Simulation summary

Compound & Space group & Method & Heat of formation [eV atom⁻¹] & observed \\
\hline
PdTe₂ & Pa3̄, no. 205 & PET-OMat-S (machine-learned potential) & -0.31 & PdTe2 (P-3m1): formation enthalpy -75.75 kJ/mol (298.15 K, solution calorimetry) \\